Compound	Symmetry	Method	Volume [Å³ per atom]
ordered W$_{0.5}$Mo$_{0.5}$Se$_2$	Pmmn, No. 59	r2SCAN+D3(BJ)	21